At the DFT-PBEsol level, monoclinic Ga₂AlBP₄ (space group Pm, no. 6) ((001) plane strained biaxially by -1.5%) shows a d_max from Al to its first coordination shell of 2.362 Å and a lattice strain perpendicular to the (001) planes of 0.850 %.